SevenNet-l3i5 (machine-learned potential) predicts that ThCr2Si2-type BaRh₂As₂ (remark: without LO-TO splitting) has a maximum zone-center phonon frequency (no LO-TO splitting) of 232 cm-1.

DFT-HSE06 gives tetragonal MgCdGe₂As₄ [I-4, No. 82] (+2% [100] uniaxial strain) (remark: without LO-TO splitting) a maximum zone-center phonon frequency (no LO-TO splitting) of 292 cm-1.

DFT-r2SCAN gives TiRu3 [Pm-3m] (remark: without LO-TO splitting) a maximum zone-center phonon frequency (no LO-TO splitting) of 237 cm-1.

DFT-HSE06 gives A15 Mo3Si [Pm-3n] (remark: without LO-TO splitting) a maximum zone-center phonon frequency (no LO-TO splitting) of 347 cm-1.

DFT-PBEsol predicts that cubic calcium aluminum oxide Ca₃AlO [Pm-3m, No. 221] (remark: without LO-TO splitting) has a maximum zone-center phonon frequency (no LO-TO splitting) of 280 cm-1.

DFT-r2SCAN gives LaOs2Al2B [P4/mmm] (remark: without LO-TO splitting) a maximum zone-center phonon frequency (no LO-TO splitting) of 615 cm-1.

PET-MAD-S 1.6 (machine-learned potential) gives cubic Hf-Au-Al compound HfAuAl [F-43m, No. 216] (remark: without LO-TO splitting) a maximum zone-center phonon frequency (no LO-TO splitting) of 251 cm-1.

DFT-HSE06 gives cubic W-Ru-Zn compound WRu₂Zn [Fm-3m, No. 225] (at a pressure of 10 GPa) (remark: without LO-TO splitting) a maximum zone-center phonon frequency (no LO-TO splitting) of 276 cm-1.

DFT-r2SCAN gives Zr2CN4 [P-3m1] (remark: without LO-TO splitting) a maximum zone-center phonon frequency (no LO-TO splitting) of 2136 cm-1.

DFT-PBEsol gives trigonal Ba-Ca-Zn-Cd compound BaCaZn₂Cd₂ [P-3m1, No. 164] (remark: without LO-TO splitting) a maximum zone-center phonon frequency (no LO-TO splitting) of 181 cm-1.

DFT-PBEsol gives tetragonal Sc₂AsN [P4/mmm, No. 123] (remark: without LO-TO splitting) a maximum zone-center phonon frequency (no LO-TO splitting) of 398 cm-1.

BEEF-vdW gives NaLuTe2 [P-3m1] (remark: doubtful: the pseudopotential, basis or grid may have caused an error; without LO-TO splitting) a maximum zone-center phonon frequency (no LO-TO splitting) of 146 cm-1.